DFT results

## amorphous mixed oxide of indium, gallium and zinc in the atomic proportions 1:2:1, In atom (bonded to 6 O; 2.68 Å from the defect) at interstitial H (charge +1; as a hydroxyl; nearest metals Ga at 2.4 Å, In at 2.6 Å, In at 2.7 Å, In at 2.9 Å and In at 3.0 Å)
r²SCAN results
remark: not checked against measurements; a learned potential made the glass; without the cell's charged background, about 0.2 eV higher per unit of positive charge; with the core hole its sign may differ
initial-state In 1s binding-energy shift (relative to its element's mean in the defect-free film): -0.36 eV
initial-state In 1s binding-energy shift (relative to the same atom without the defect): 0.09 eV

## ion-pair production in the gas phase (e + WO2F → WOF⁺ + O⁻ + e)
r2SCAN-D4//ωB97X-D3(BJ) results
remark: not checked against measurements
thermochemical threshold energy at 0 K: 14.61 eV